Task: estimate the r²SCAN result for interstitial O at the Σ5 (310)[001] symmetric tilt grain boundary in CsCl-type IrAl (most stable interstitial site, one solute atom per 0.85 nm²) (remark: not checked against measurements).
Answer: segregation energy, E_seg, with the solute at an interstitial site in bulk IrAl as reference (negative for attraction) -3.22 eV